| Crystal | Symmetry | Case | Functional | Energy difference ΔE with respect to the unstrained lattice [meV per atom] | Axial stress under uniaxial loading (tensile positive) [GPa] |
|---|---|---|---|---|---|
| Bi2S3Sb2Te3 | Cm | +0.75% uniaxial deformation along [010] | PET-MAD-S 1.6+D3(BJ) (machine-learned potential) | 0.284 | 0.400 |